First-principles data

crystal	space group	case	theory	remark	result
monoclinic zirconia	-	Cd at the Zr position, total spin moment of 1 μB in the -1 charge state and 0 μB in the -2 charge state	HSE06 hybrid DFT	one charge is never the lowest (negative U); the carrier changes its orbital on the way; such barriers missed their lab check, and real ones can be far lower	classical electron capture barrier at charge -1 from the configuration coordinate diagram 1.29 eV; ΔEb for e⁻ capture (Marcus), initial charge state -1 2.08 eV
theta-alumina	-	Hf at the Al position, Al site with 6 O ligands, mean bond length 1.93 Å, net spin moment 1 μB when the charge is 0 and 0 μB when it is -1	r2SCAN meta-GGA	this method missed its lab check	trap level Et − Ev (0/-) 5.04 eV; trap depth Ec − Et (0/-) 0.53 eV
4H-silicon carbide	P6_3mc, #186	H at an interstitial site neighboring Mg at the Si position, ground-state configuration in each charge state	DD-r2SCAN	not checked against measurements	lowest diagonal component of the elastic dipole tensor in its principal axes, for charge state +1 and a Fermi level at the valence band edge (positive if it swells the crystal) 8.4 eV; median eigenvalue of Pij for q = +1 and EF = Ev (positive = lattice expansion) 15.3 eV; P1 in the +1 charge state for EF = Ev (elastic dipole principal values ordered P1 ≥ P2 ≥ P3, positive for dilatation of the crystal) 16.3 eV
a-In-Ga-O (cation ratio In:Ga = 1:1)	-	O atom (bonded to 1 In and 2 Ga; to 1 In and 3 Ga without the defect; 2.12 Å from the defect) at an O vacancy (charge +2; the missing O was bonded to 2 In and 1 Ga; nearest metals In at 1.9 Å, In at 2.3 Å, Ga at 2.6 Å, Ga at 3.1 Å and In at 3.2 Å)	r2SCAN meta-GGA	not checked against measurements; a learned potential made the glass; without the cell's charged background, about 0.2 eV higher per unit of positive charge; with the core hole its sign may differ	initial-state oxygen 1s core-electron binding energy minus its mean value in the film without defects -0.01 eV; initial-state ΔBE(O 1s) vs. the same atom without the defect 0.17 eV